Calculated properties

Hf2N2S (P-3m1) by HSEsol -> computed band gap 1.6 eV
Rh3NiGa2 (P2/m), at the lattice parameters of Rh3PtGa2 by optPBE-vdW -> magnetic moment 0.1 μB/atom
HfIr2Cu (P4/mmm) by HSE06 -> elastic constant C13 198.8 GPa, elastic constant C33 346.9 GPa, elastic constant C44 134.8 GPa, Poisson's ratio (Hill average) 0.299, longitudinal speed of sound in a polycrystal 4.716 km/s, transverse speed of sound in a polycrystal 2.524 km/s
ScPtAs (F-43m) by WC -> volume 19 Å³/atom
Sr2Ca4TeSe2S3 (C2) by PET-MAD-S 1.6 (machine-learned potential) -> volume 27 Å³/atom
CsNbCl6 (caesium hexachloroniobate(V)) (R-3), at 6 GPa by DD-PBE0+SOC -> computed smallest direct gap 3.946 eV
NaSrGaF6 (P312) by PET-MAD-S 1.6 (machine-learned potential) -> volume 15 Å³/atom
PbZn3S4 (P-43m) by HLE17 -> hole mass (harmonic mean over directions) 1.111 m_e
Y3InN (Pm-3m) by MACE-MPA-0 (machine-learned potential) -> volume 23 Å³/atom
Cs3Au2I (P4/mmm) by MACE-MPA-0+D3(BJ) (machine-learned potential) -> volume 40 Å³/atom
CsRbMg2P2 (P4mm) by vdW-DF3-opt1 -> volume 27 Å³/atom
HfV2Al4 (I4/mmm) by HSE06 -> density of states within about 0.4 eV of the Fermi level 0.372 states/eV per atom, highest zone-centre vibration of the computed cell 418.2 cm⁻¹